Computed values

Crystal; Symmetry; Functional; Result
Ag3SnZn; P2_1/m; r2SCAN; "field gradient Vzz (Zn) 4.84 ×10²¹ V/m²; field gradient's asymmetry (Zn) 0.02; quadrupole coupling size (Zn) 14.3 MHz; highest NQR line (Zn) 4.28 MHz; field gradient Vzz (Sn) -7.21 ×10²¹ V/m²; field gradient's asymmetry (Sn) 0.27"
SrCdAsF; P4/nmm; r2SCAN; "field gradient Vzz (Sr) 3.70 ×10²¹ V/m²; field gradient's asymmetry (Sr) 0.00; quadrupole coupling size (Sr) 27.3 MHz; highest NQR line (Sr) 4.55 MHz; field gradient Vzz (Cd) -2.26 ×10²¹ V/m²; field gradient's asymmetry (Cd) 0.00"